{"compound": "TiSi", "space_group": "Pnma", "system": "Ni migration by the vacancy mechanism, on Si's site, paired with a vacancy of Si, axes b < c < a", "method": "optB86b-vdW on r2SCAN geometries", "remark": "the same calculation in r2SCAN missed its lab check; an upper bound", "Q at fixed vacancy concentration [eV]": 2.57}
{"compound": "RuSi", "space_group": "No. 221", "system": "zinc diffusion via vacancies, on Ru's site, paired with a vacancy of Ru", "method": "r2SCAN", "remark": "this method missed its lab check; an upper bound", "Q at fixed vacancy concentration [eV]": 3.58}
{"compound": "WC", "space_group": "No. 187", "system": "palladium diffusion via vacancies, on W's site, paired with a vacancy of W", "method": "optB86b-vdW on r2SCAN geometries", "remark": "the same calculation in r2SCAN missed its lab check", "Q at fixed vacancy concentration [eV]": 3.04}
{"compound": "RuTi", "space_group": "Pm-3m", "system": "Au migration by the vacancy mechanism, on Ti's site, paired with a vacancy of Ti", "method": "r2SCAN", "remark": "this method missed its lab check; may not be converged with the cell's size; an upper bound", "Q at fixed vacancy concentration [eV]": 2.81}
{"compound": "Ta₂C", "space_group": "No. 164", "system": "zinc diffusion via vacancies, on Ta's site, paired with a vacancy of Ta", "method": "optB86b-vdW on r2SCAN geometries", "remark": "the same calculation in r2SCAN missed its lab check", "Q at fixed vacancy concentration [eV]": 2.63}
{"compound": "AuAl₂", "space_group": "No. 225", "system": "sodium diffusion via vacancies, on Al's site, paired with a vacancy of Al", "method": "optB86b-vdW on r2SCAN geometries", "remark": "the same calculation in r2SCAN missed its lab check", "Q at fixed vacancy concentration [eV]": 0.70}
{"compound": "RuAl", "space_group": "No. 221", "system": "chromium diffusion via vacancies, on Ru's site, paired with a vacancy of Ru", "method": "optB86b-vdW on r2SCAN geometries", "remark": "the same calculation in r2SCAN missed its lab check; an upper bound", "Q at fixed vacancy concentration [eV]": 2.09}
{"compound": "Ni2Si", "space_group": "Pnma", "system": "Cu migration by the vacancy mechanism, on Ni's site, paired with a vacancy of Ni, axes b < a < c", "method": "optB86b-vdW on r2SCAN geometries", "remark": "the same calculation in r2SCAN missed its lab check", "Q at fixed vacancy concentration [eV]": 1.07}